HSE06 predicts that AlNaK<sub>2</sub>F<sub>6</sub> (Fm-3m, no. 225) has a calculated energy gap of 9.5 eV.
HSE06 gives SnZnCu<sub>2</sub>S<sub>4</sub> (Pc, no. 7) a calculated energy gap of 1.4 eV.